Simulation summary

At the r2SCAN with HSE06 band edges level, an interstitial carbon atom (C_i) in GaAs (remark: a lower state may be missing) shows a maximum stable charge state, q_max of 1 e and a q_min (lowest stable charge state) of -1 e.
At the HSE06 hybrid DFT level, an interstitial zinc atom (Zn_i) in zincblende CdS (F-43m, No. 216) (remark: a further charge may be stable; a lower state may be missing; this method missed its lab check) shows a maximum stable charge state, q_max of 2 e and a q_min (lowest stable charge state) of 0.00 e.
According to HSE06 hybrid DFT, tungsten replacing aluminum (W_Al) in zincblende AlP (F-43m, No. 216) (remark: a charge may not be stable) has a maximum stable charge state, q_max of 2 e and a q_min (lowest stable charge state) of -1 e.
According to r2SCAN+rVV10 with HSE06 band edges, an interstitial chlorine atom (Cl_i) in ordered In0.75Al0.25As (P-43m, No. 215) (alloy with ordered site occupancies) (remark: a lower state may be missing; a further charge may be stable) has a maximum stable charge state, q_max of 1 e and a q_min (lowest stable charge state) of -1 e.
At the HSE06 hybrid DFT level, germanium replacing strontium (Ge_Sr) in cubic SrTiO3 (Pm-3m, No. 221) (remark: a further charge may be stable) shows a maximum stable charge state, q_max of 2 e and a q_min (lowest stable charge state) of 0.00 e.
According to HSE06 hybrid DFT, interstitial Pd in α-Si3N4 (P31c) (remark: a lower state may be missing; a charge may not be stable; a further charge may be stable; this method missed its lab check) has a maximum stable charge state, q_max of 2 e.
According to r2SCAN with HSE06 band edges, an interstitial nitrogen atom (N_i) in MgO (remark: a lower state may be missing; a further charge may be stable; the carriers may be the host's own; a charge may not be stable) has a maximum stable charge state, q_max of 3 e.
According to HSE06 hybrid DFT, Sn on Se's site in 2H-WSe2 (P63/mmc) (remark: a charge may not be stable) has a maximum stable charge state, q_max of 1 e.
At the DD-RSH-CAM level, an interstitial sodium atom (Na_i) in alpha-quartz GeO2 (P3_121, No. 152) (remark: a lower state may be missing; a further charge may be stable; this method missed its lab check) shows a maximum stable charge state, q_max of 1 e and a q_min (lowest stable charge state) of 0.00 e.
At the DD-RSH-CAM level, an interstitial cobalt atom (Co_i) in diamond (C) (remark: a lower state may be missing; a further charge may be stable; this method missed its lab check) shows a maximum stable charge state, q_max of 1 e and a q_min (lowest stable charge state) of -1 e.
At the DD-RSH-CAM level, carbon replacing selenium (C_Se) in monoclinic As2Se3 (site 4e (2 × As, mean bond length 2.41 Å)) (remark: a further charge may be stable; a lower state may be missing) shows a maximum stable charge state, q_max of 0.00 e and a q_min (lowest stable charge state) of -2 e.
According to r2SCAN with HSE06 band edges, tungsten replacing aluminum (W_Al) in AlAs has a maximum stable charge state, q_max of 1 e.
At the DD-RSH-CAM level, copper replacing barium (Cu_Ba) in rhombohedral BaTiO3 (remark: this method missed its lab check) shows a maximum stable charge state, q_max of 1 e and a q_min (lowest stable charge state) of -1 e.
According to HSE06 hybrid DFT, In on Zn's site in Zn2SnO4 (P4122) (on the 4a site with 6 O neighbours at a mean 2.13 Å) (remark: a further charge may be stable; this method missed its lab check) has a maximum stable charge state, q_max of 1 e and a q_min (lowest stable charge state) of 0.00 e.
At the DD-RSH-CAM level, As on Sn's site in rutile SnO2 (P42/mnm) (remark: this method missed its lab check) shows a maximum stable charge state, q_max of 1 e and a q_min (lowest stable charge state) of 0.00 e.
At the HSE06 hybrid DFT level, an interstitial silicon atom (Si_i) in cubic Dy2O3 (remark: a further charge may be stable; a lower state may be missing; this method missed its lab check) shows a maximum stable charge state, q_max of 4 e and a q_min (lowest stable charge state) of 0.00 e.
According to r2SCAN with HSE06 band edges, a substitutional Er impurity at the In site in ordered In0.125Al0.875N (Cm) (chemically ordered alloy) has a maximum stable charge state, q_max of 1 e and a q_min (lowest stable charge state) of 0.00 e.
At the r2SCAN with HSE06 band edges level, titanium replacing aluminum (Ti_Al) in CuAu-ordered Ga0.5Al0.5As (P-4m2, No. 115) (alloy with ordered site occupancies) (remark: this method missed its lab check) shows a maximum stable charge state, q_max of 1 e and a q_min (lowest stable charge state) of -1 e.
At the HSE06 hybrid DFT level, zinc replacing antimony (Zn_Sb) in orthorhombic Sb2Se3 (Wyckoff 4c, CN = 6 (Se), d_avg = 2.95 Å) (remark: not checked against measurements) shows a maximum stable charge state, q_max of 1 e and a q_min (lowest stable charge state) of -1 e.
According to r2SCAN+rVV10 with HSE06 band edges, vanadium replacing molybdenum in molybdenite (MoS2) (P6_3/mmc, No. 194) (remark: a further charge may be stable; this method missed its lab check) has a maximum stable charge state, q_max of 0.00 e and a q_min (lowest stable charge state) of -1 e.
At the r2SCAN with HSE06 band edges level, an interstitial chlorine atom (Cl_i) in rhombohedral LiNbO3 (R3c, No. 161) (remark: a lower state may be missing; the guest may have taken a host atom's site; a further charge may be stable) shows a maximum stable charge state, q_max of 3 e.
At the DD-RSH-CAM level, Ta on B's site in BN (F-43m) shows a maximum stable charge state, q_max of 2 e and a q_min (lowest stable charge state) of 0.00 e.
At the r2SCAN+rVV10 with HSE06 band edges level, zinc replacing indium (Zn_In) in InAs (remark: this method missed its lab check) shows a maximum stable charge state, q_max of 0.00 e and a q_min (lowest stable charge state) of -1 e.
According to r2SCAN with HSE06 band edges, tin replacing yttrium (Sn_Y) in orthorhombic YF3 (Pnma, No. 62) (remark: this method missed its lab check) has a maximum stable charge state, q_max of 1 e.
At the r2SCAN with HSE06 band edges level, phosphorus replacing copper (P_Cu) in cuprite (Cu2O) shows a maximum stable charge state, q_max of 2 e.
At the HSE06 hybrid DFT level, an interstitial iron atom (Fe_i) in monoclinic HfO2 (P2_1/c, No. 14) (remark: a lower state may be missing; a charge may not be stable; the carriers may be the host's own; this method missed its lab check) shows a maximum stable charge state, q_max of 4 e.
According to r2SCAN with HSE06 band edges, molybdenum replacing scandium (Mo_Sc) in ordered Sc0.125Al0.875N (Cm, No. 8) (alloy with ordered site occupancies) has a maximum stable charge state, q_max of 3 e and a q_min (lowest stable charge state) of -2 e.
According to HSE06 hybrid DFT, iron replacing silicon (Fe_Si) in zincblende Ge0.5Si0.5 (remark: a further charge may be stable; this method missed its lab check) has a maximum stable charge state, q_max of 0.00 e.
At the HSE06 hybrid DFT level, carbon replacing oxygen (C_O) in ordered Hf0.5Zr0.5O2 (P-1, No. 2) (ordered alloy, Wyckoff 2i, site environment 1 Hf + 2 Zr + 1 O, d_avg = 2.20 Å) shows a maximum stable charge state, q_max of 6 e and a q_min (lowest stable charge state) of -2 e.
According to DD-RSH-CAM, Co on Al's site in AlSb (F-43m) (remark: this method missed its lab check) has a maximum stable charge state, q_max of 0.00 e and a q_min (lowest stable charge state) of -1 e.
At the HSE06 hybrid DFT level, an interstitial nitrogen atom (N_i) in 2H-WS2 (remark: a lower state may be missing; this method missed its lab check) shows a maximum stable charge state, q_max of 0.00 e and a q_min (lowest stable charge state) of -1 e.
At the HSE06 hybrid DFT level, an interstitial carbon atom (C_i) in alpha-quartz SiO2 (P3_221, No. 154) (remark: a lower state may be missing; the carriers may be the host's own; a charge may not be stable; this method missed its lab check) shows a maximum stable charge state, q_max of 4 e.